Calculated properties

At the optB88-vdW level, NbVAu2 (space group P4/mmm) shows a lowest optical-branch frequency at the BZ center (negative for an imaginary mode) of 72.96 cm-1.
At the GGA-PBEsol level, Sr2NbO4 (space group I4/mmm) shows a volume of 14.3 Å³/atom.
At the r²SCAN level, Ca3Cd2Cu2As4 (space group P-3m1) (-1.5% biaxial strain in the (11-20) plane) shows a volume of 21.2 Å³/atom.
According to r²SCAN, ZnCdSn2Sb4 (space group I-4) (remark: without LO-TO splitting) has a highest-frequency Γ mode without LO–TO splitting of 187 cm-1.
At the r²SCAN level, InAl3P4 (space group Amm2) shows a calculated band gap Eg of 1.70 eV.
At the r²SCAN level, Ti2NbSi2 (space group P4/mbm) (-3% uniaxial strain along [110]) shows a lowest optical-branch frequency at the BZ center (negative for an imaginary mode) of 120.9 cm-1.
At the r²SCAN level, Fe5Ir (space group C2/m) shows a mean density of states in a window of roughly ±0.2 eV centred on EF of 0.508 states/eV per atom, a spin polarization P close to the Fermi level of -20.34 % and a largest atomic spin magnetic moment of 2.949 Bohr magnetons.
At the GGA-PBEsol level, Au4CuIn (space group C2/m) shows a ΔHf of -0.07 eV/atom.
According to vdW-DF3-opt1, Sr4Te3S (space group Pm-3m) has a polycrystalline longitudinal elastic wave velocity vl of 3.954 km/s, a transverse elastic wave velocity in the polycrystal of 2.310 km/s and a ΘD (elastic) of 235.9 K.
According to rVV10, BeC2 (beryllium acetylide) (space group P42/mnm) has a volume of 10.1 Å³/atom.
According to r2SCAN+rVV10, ScTiCo4 (space group F-43m) has a volume of 12.3 Å³/atom.
According to HSE, Sc2TeS (space group R3m) has a ΔHf of -1.70 eV/atom.
According to SevenNet-0 (machine-learned potential), MgScNO (space group Pmma) has a ΔHf of -2.19 eV/atom.
At the GGA-PBEsol level, Ni2InSn (space group Cmcm) shows a mean density of states in a window of roughly ±0.2 eV centred on EF of 0.296 states/eV per atom, a polycrystalline shear modulus in the Voigt-Reuss-Hill approximation of 31.81 GPa, an isotropic Young's modulus in the Voigt–Reuss–Hill (VRH) scheme of 88.17 GPa, a ν (Hill average) of 0.386, a polycrystalline longitudinal elastic wave velocity vl of 4.223 km/s and a transverse elastic wave velocity in the polycrystal of 1.821 km/s.
At the GGA-PBEsol level, Hf2SiO (space group P63/mmc) (+1% biaxial strain in the (0001) plane) shows a lowest optical-branch frequency at the BZ center (negative for an imaginary mode) of 60.51 cm-1.
According to GGA-PBEsol, Ti3InB (space group Pm-3m) has a bulk modulus of 135 GPa.
At the SevenNet-l3i5+D3(BJ) (machine-learned potential) level, MgCd2ZnTe4 (space group R3m) shows a polycrystalline shear modulus in the Voigt-Reuss-Hill approximation of 12.46 GPa, an isotropic Young's modulus in the Voigt–Reuss–Hill (VRH) scheme of 33.89 GPa, an elastic tensor component C11 of 60.81 GPa, an elastic tensor component C12 of 31.66 GPa, an elastic tensor component C13 of 27.62 GPa and an elastic tensor component C33 of 66.84 GPa.
At the DFT-LDA level, Ga3PSb2 (space group P3m1) (on the lattice of Ga3PAs2) shows a mean density of states in a window of roughly ±0.2 eV centred on EF of 0.038 states/eV per atom.
According to r²SCAN, cubic perovskite rubidium zinc fluoride has a lowest optical-branch frequency at the BZ center (negative for an imaginary mode) of 125.2 cm-1, a direction-averaged lattice contribution to the thermal conductivity at room temperature of 3.561 W/(m·K) and a Tr(κL)/3 at room temperature with zero isotopic mass variance of 3.584 W/(m·K).
According to DFT-LDA, MnPtCu2 (space group I4/mmm) (remark: doubtful: it includes the strain energy of another functional's geometry) has a ΔHf of -0.02 eV/atom.
According to MACE-MPA-0 (machine-learned potential), MoCuAl (space group P4/nmm) (remark: without LO-TO splitting) has a highest-frequency Γ mode without LO–TO splitting of 277 cm-1.
At the GW (G₀W₀@HSE06) level, AuInSe2 (space group C2) shows a calculated minimum vertical band gap of 1.916 eV.
At the PET-OMat-S (machine-learned potential) level, LaPtSb (space group F-43m) shows a ΔHf of -1.16 eV/atom.
According to MN15-L, SrSc2O4 (strontium scandate) (space group Ama2) (+0.5% biaxial strain in the (010) plane) has a calculated band gap Eg of 3.19 eV.
At the r²SCAN level, Cu2InGaO4 (space group Pnnm) (remark: without LO-TO splitting) shows a highest-frequency Γ mode without LO–TO splitting of 744 cm-1.
According to GGA-PBEsol, Si3C (space group Pmn21) has a calculated band gap Eg of 0.00 eV.
According to r²SCAN, Sc2GeS (space group R-3m) has a ΔHf of -1.55 eV/atom.
At the r²SCAN level, Al2AsSb (space group I-42d) (+2.4% biaxial strain in the (001) plane, other dimensions held) shows a mean NN distance of 2.564 Å, a smallest first-neighbour distance of antimony of 2.702 Å and a maximum first-shell Sb–neighbour separation r_max of 2.702 Å.
At the MACE-MPA-0 (machine-learned potential) level, VRuIrPt (space group Pmmm) shows a volume of 14.3 Å³/atom.
According to PET-OMat-S (machine-learned potential), MnGaGe (space group P4/nmm) (-3.6% biaxial strain in the (100) plane) has a volume of 14.6 Å³/atom.
According to MACE-MPA-0 (machine-learned potential), AgCa2GaTe4 (space group I-42m) has an elastic tensor component C44 of 5.73 GPa, a ν (Hill average) of 0.409, a polycrystalline longitudinal elastic wave velocity vl of 3.034 km/s, a transverse elastic wave velocity in the polycrystal of 1.191 km/s and a ΘD (elastic) of 118.9 K.
At the TM level, ZrPt7 (space group Fm-3m) shows a ΔHf of -0.48 eV/atom.